## bare MgO(100) surface, ligand transfer O* + SO2Cl2 → O-SO2Cl* + Cl*, which hands Cl to a top Mg atom (originally bonded to 5 O), periodic surface cell, 1.41 nm² in area
rev-vdW-DF2//r2SCAN+rVV10 results
remark: not checked against measurements; the ligand ends on another atom
energy of the product relative to the separated reactants: -1.36 eV

## C2H5* → C2H4* + H* on N/Ti-terminated TiN(100)
rev-vdW-DF2 results
remark: not checked against measurements
reaction energy with each species adsorbed separately: 0.90 eV

## decomposition of adsorbed CH2C(C)C(C)CHCHC to adsorbed CH2C(C)CCHCHC and adsorbed atomic carbon on the Ru(0001) surface
r2SCAN+rVV10//rev-vdW-DF2 results
remark: not checked against measurements
reaction energy with each species adsorbed separately: 0.18 eV

## dissociation of adsorbed CH2CH(O)CHCH into adsorbed CH2CH(O)CHC and H on Ir(111)
optB88-vdW//rev-vdW-DF2 results
remark: not checked against measurements
reaction energy with each species adsorbed separately: -0.36 eV

## clean Mo(110), reaction [C4H7O]* + MoCl5 → Cl* + [C4H7O]MoCl4* at a full inhibitor layer of butanal (bound by butanal → C4H7O* + ½ H2; 5.9 per nm²), 1.54 nm² of surface per supercell
optB88-vdW//r2SCAN+rVV10 results
remark: not checked against measurements
adsorbed-product state energy with respect to the isolated reactants: 0.06 eV

## elementary step SiH3N(CH3)2* + * → SiH2N(CH3)2* + H* on C54-TiSi2(111) with Si termination
optB88-vdW//rev-vdW-DF2 results
remark: not checked against measurements
reaction energy with each species adsorbed separately: -0.51 eV

## surface reaction CCHCHCCHC_ads → CCHCHC_ads + CHC_ads on Rh(111) with an O precoverage of 6.0 × 10¹⁴ atoms/cm², slab area 1.01 × 10⁻¹⁴ cm² per cell
rev-vdW-DF2 results
remark: not checked against measurements
reaction energy with each species adsorbed separately: 0.80 eV

## amorphous SiO2 with 4.1 OH/nm², reaction O-H* + (O)2SiCl2* → (O)3SiCl* + HCl (later ligand exchange; following O-H* + SiCl4 → O-SiCl3* + HCl and then O-H* + O-SiCl3* → (O)2SiCl2* + HCl; the grafted Si is bonded to two O of the surface), slab model with a 1.45 nm² lateral cell
ωB97M-V//r2SCAN+rVV10 with a CCSD(T) cluster correction results
remark: not checked against measurements; may be largely strain; one patch of a glass that a learned potential made
reaction energy to the separated products: 0.97 eV
pre-desorption reaction energy (to adsorbed products): 0.70 eV
desorption energy of the gaseous product: 0.27 eV

## the reaction (CH3)3CN* → CH3C(CH2)(CH3)N* + H* on Si-terminated TaSi2(10-12)
optB88-vdW//rev-vdW-DF2 results
remark: not checked against measurements
reaction energy with each species adsorbed separately: -0.32 eV

## clean W(110), reaction HfCp(NMe2)3 → C11H22HfN3* + H* (by C-H scission; HfCp(NMe2)3 = (cyclopentadienyl)tris(dimethylamido)hafnium) at a full inhibitor layer of trimethoxy(propyl)silane (bound by Si(nPr)(OMe)3 → SiC5H13O2* + CH2O* + ½ H2; 2.0 per nm²), 1.48 nm² of surface per supercell
optB88-vdW//r2SCAN+rVV10 results
remark: not checked against measurements; a product has no bond to the surface, and might desorb; the inhibitors move aside, over an unknown barrier
adsorbed-product state energy with respect to the isolated reactants: -0.17 eV

## Al2SiO5 glass, reaction Si-O + H2O → Si-OH + H-O of one molecule with one Si-O bond, lowest value found among bonds of this type
rev-vdW-DF2 on r2SCAN+rVV10 geometries results
remark: the same calculation in r2SCAN+rVV10 missed its lab check on reaction energies; a learned potential made the glass; the search is unsure in glasses with a metal
ΔE_rxn (vs. free molecule + empty glass, negative = favourable): -0.83 eV

## CH3CHC* → CH2CHC* + H* on the Si-terminated NiSi2(111) surface
rev-vdW-DF2 results
remark: not checked against measurements
reaction energy with each species adsorbed separately: 0.08 eV

## amorphous HfO2 with 6.7 OH per nm², reaction O-[C4H12NSi]* + HfCp2Me2 → O-Hf(C5H5)2Me* + [C4H12NSi]Me (HfCp2Me2 = bis(cyclopentadienyl)dimethylhafnium) at a full inhibitor layer of bis(dimethylamino)dimethylsilane (bound by SiMe2(NMe2)2 + H* → SiC4H12N* + C2H7N; 1.7 per nm²), 1.19 nm² cell
ωB97M-V//r2SCAN+rVV10 results
remark: not checked against measurements; one patch of a glass that a learned potential made
adsorbed-product state energy with respect to the isolated reactants: -1.01 eV
reaction energy from the separated reactants to the separated products: 0.20 eV

## ScCp2Cl dechlorination (ScCp2Cl* + AlH(CH3)2* → ScCp2* + AlH(CH3)2Cl*) over Al/Sc-terminated Al3Sc(111)
RPBE//rev-vdW-DF2 results
remark: this method puts whole depositions too far uphill
reaction energy with each species adsorbed separately: 0.45 eV

## the reaction CH3NH* → CH2NH* + H* on Mo/N-terminated β-Mo2N(001)
RPBE//rev-vdW-DF2 results
remark: not checked against measurements
reaction energy with each species adsorbed separately: -0.06 eV

## fragmentation of Ti(CH3CH(CH2)CH3)Br3 into TiBr3 and CH3CH(CH2)CH3 (all adsorbed) on the aluminum-terminated (110) facet of Al3Ti
optB88-vdW//rev-vdW-DF2 results
remark: this method puts whole depositions too far uphill; the program warned about an electronic state
reaction energy with each species adsorbed separately: 0.12 eV

## a-Si3N4 with 4.3 NH2/nm² and 4.3 NH/nm², reaction hexyne → C6H10* (in which the surface's Si-N bond parts; hexyne = 3-hexyne), 1.16 nm² of surface per supercell
r2SCAN+rVV10 results
remark: not checked against measurements; its edge-sharing tetrahedra may be unusually reactive; one patch of a glass that a learned potential made; the reference surface relaxed to a lower form; the slab has a lower form; the surface rearranged as it relaxed
reaction energy to the adsorbed products relative to the separated reactants (annealed surface): -1.77 eV

## hydroxylated monoclinic ZrO2(-111), with 4.5 bridging OH per nm², reaction O-H* + HfCpCl3 → O-HfCl3* + CpH (HfCpCl3 = trichloro(cyclopentadienyl)hafnium), 1.33 nm² cell
optB88-vdW//r2SCAN+rVV10 results
remark: not checked against measurements
adsorbed-product state energy with respect to the isolated reactants: -2.14 eV
reaction energy from the separated reactants to the separated products: -1.70 eV
desorption energy of the gaseous by-product: 0.44 eV

## Al(N(CH3)2)F2* → AlF2* + N(CH3)2* over the Al/Rh-terminated RhAl (110) surface
r2SCAN+rVV10//rev-vdW-DF2 results
remark: this method puts whole depositions too far uphill
reaction energy with each species adsorbed separately: 0.42 eV

## 2×1 reconstruction of the clean Si(001) surface, reaction Sb (second layer) + Si (top layer) → Sb (top layer) + Si (second layer) (direct exchange between the top two layers; the two bonded atoms swap places directly, with no adatom or vacancy to help), slab model with a 2.36 nm² lateral cell
HSE06-D3(BJ)//r2SCAN+rVV10 results
remark: not checked against measurements; a bare dimer is flat rather than buckled in some state; its electronic state is in doubt
energy of reaction: -1.15 eV

## amorphous Ta2O5 with 4.7 OH/nm², reaction O-H* + Hf(NMe2)4 → O-Hf(NMe2)3* + HNMe2 (Hf(NMe2)4 = tetrakis(dimethylamido)hafnium) at a full inhibitor layer of (dimethylamino)trimethylsilane (bound by SiMe3(NMe2) + H* → SiC3H9* + C2H7N; 3.9 per nm²), less one molecule per cell,, 1.27 nm² of surface per supercell
rev-vdW-DF2//r2SCAN+rVV10 results
remark: not checked against measurements; one patch of a glass that a learned potential made; the slab has a lower form
adsorbed-product state energy with respect to the isolated reactants: -0.61 eV
reaction energy from the separated reactants to the separated products: -0.73 eV

## OCHNCHC(O)O* dissociation into CHNCHO* and CO2* on Cu(111)
r2SCAN+rVV10//rev-vdW-DF2 results
remark: not checked against measurements
reaction energy with each species adsorbed separately: 0.79 eV

## Si(111) with one H on each top Si atom, etch step (*Si)3SiBr + Br(g) → (*Si)2SiBr2 + *Si• (Br• breaking the Si-Si back bond), periodic surface cell, 1.15 nm² in area
RPBE//r2SCAN+rVV10 results
remark: not checked against measurements; its electronic state is in doubt; without the halogen atom's spin-orbit coupling
energy of the product relative to the separated reactants: 0.08 eV

## dissociation of adsorbed CH3CH2I into adsorbed C2H5 and I on Co(0001)
RPBE//rev-vdW-DF2 results
remark: not checked against measurements
reaction energy with each species adsorbed separately: -0.87 eV

## reaction NH* → H* + N* on Ni/Si-terminated NiSi(010) (axes b < a < c)
RPBE//rev-vdW-DF2 results
remark: not checked against measurements
reaction energy with each species adsorbed separately: 0.25 eV

## the reaction SiClI2* → SiClI* + I* on Si-terminated ZrSi2(021) (axes c < a < b)
RPBE//rev-vdW-DF2 results
remark: not checked against measurements
reaction energy with each species adsorbed separately: -1.02 eV

## elementary step Ta(CH3)3Cl2* → Ta(CH3)3Cl* + Cl* on the N-terminated (10-11) surface of ε-phase TaN
rev-vdW-DF2 results
remark: this method puts whole depositions too far uphill
reaction energy with each species adsorbed separately: -1.34 eV